{"compound": "PbC2O4", "space_group": "P-1, No. 2", "system": "isolated sheet, 2-layer-thick film", "method": "r2SCAN+rVV10", "electron affinity [eV]": 2.73}
{"compound": "ZnSiN2", "space_group": "P3m1, No. 156", "system": "(11-20) surface plane, slab thickness = 7.7 Å", "method": "HSE06@PBE", "electron affinity [eV]": 3.79}
{"compound": "FeOCl-type ZrNBr", "system": "isolated sheet, 1-layer", "method": "PBE+D3(BJ)", "electron affinity [eV]": 4.56}
{"compound": "Y2OTe2", "space_group": "P-6m2", "system": "(11-20) surface, 8.0 Å film", "method": "DFT-r2SCAN", "electron affinity [eV]": 3.25}
{"compound": "Si4C3Ge", "space_group": "Cm, No. 8", "system": "(010) surface plane, slab thickness = 6.4 Å", "method": "DFT-PBEsol", "electron affinity [eV]": 4.31}
{"compound": "ordered Mg0.5Zn0.5F2", "space_group": "Cmmm, No. 65", "system": "(100) surface plane, slab thickness = 13.4 Å", "method": "HSE06@PBE", "electron affinity [eV]": 4.26}
{"compound": "SrSnN2", "space_group": "P4/nmm, No. 129", "system": "(100) surface plane, slab thickness = 6.0 Å", "method": "HSE03", "electron affinity [eV]": 3.76}
{"compound": "Janus PtSSe", "space_group": "P3m1, No. 156", "system": "isolated sheet, 2-layer-thick film", "method": "DFT-r2SCAN", "remark": "doubtful", "electron affinity [eV]": 5.47}
{"compound": "SnBeS2", "space_group": "Cm", "system": "sheet, 3 layers", "method": "r2SCAN+D3(BJ)", "remark": "doubtful", "electron affinity [eV]": 4.57}
{"compound": "Ga5AlN6", "space_group": "P31m, No. 157", "system": "(10-10) surface plane, slab thickness = 4.8 Å", "method": "vdW-DF-C09", "electron affinity [eV]": 4.18}
{"compound": "Si", "space_group": "Ia-3", "system": "(001) surface, 13.3 Å film, hydrogen-capped", "method": "HSE03", "electron affinity [eV]": 4.00}
{"compound": "GeCSi4", "space_group": "P-1, No. 2", "system": "(110) surface plane, slab thickness = 9.2 Å", "method": "DFT-r2SCAN", "electron affinity [eV]": 4.87}
{"compound": "B2NP", "space_group": "R3m, No. 160", "system": "(11-20) surface plane, slab thickness = 5.8 Å", "method": "DFT-PBEsol", "electron affinity [eV]": 4.27}
{"compound": "TaReS4", "space_group": "Pm, No. 6", "system": "isolated sheet, 1-layer", "method": "r2SCAN+rVV10", "electron affinity [eV]": 4.46}
{"compound": "GaAl3As3Sb", "space_group": "Cm, No. 8", "system": "(010) surface plane, slab thickness = 8.1 Å", "method": "PBE+D3(BJ)", "electron affinity [eV]": 4.20}
{"compound": "Si3N4", "system": "film, in (0001) orientation,, with a thickness of about 7 Å", "method": "DFT-PBE", "electron affinity [eV]": 3.79}
{"compound": "CdZnSeTe", "space_group": "P3m1, No. 156", "system": "(11-20) surface plane, slab thickness = 4.4 Å", "method": "PBE+D3(BJ)", "electron affinity [eV]": 3.41}
{"compound": "Ta2O5", "space_group": "C2/m", "system": "(001) surface, 13.8 Å film", "observed": "Ta2O5 (phase not stated): electron affinity = 3.3 eV", "method": "DFT-PBE", "electron affinity [eV]": 4.18}
{"compound": "SrPbCl4", "system": "film, in (11-20) orientation,, slab thickness ca. 8 Å, Miller indices {110} referred to the underlying cubic lattice", "method": "DFT-PBE", "electron affinity [eV]": 2.78}
{"compound": "In2AlSb3", "space_group": "P3m1, No. 156", "system": "(11-20) surface plane, slab thickness = 6.7 Å", "method": "HSEsol", "electron affinity [eV]": 4.61}
{"compound": "ordered In0.5Al0.5N", "space_group": "P3m1, No. 156", "system": "(11-20) surface plane, slab thickness = 5.0 Å", "method": "DFT-PBEsol", "electron affinity [eV]": 4.46}
{"compound": "SnGeBi2Sb2Te8", "system": "sheet", "method": "DFT-PBEsol", "remark": "doubtful", "electron affinity [eV]": 4.36}
{"compound": "SrHfO3", "space_group": "Pnma, No. 62", "system": "(001) surface plane, slab thickness = 11.5 Å", "method": "DFT-PBEsol", "electron affinity [eV]": 2.01}
{"compound": "ordered Ga0.6Al0.4As", "space_group": "Imm2, No. 44", "system": "(100) surface plane, slab thickness = 6.1 Å", "method": "PBE0@PBE", "electron affinity [eV]": 4.34}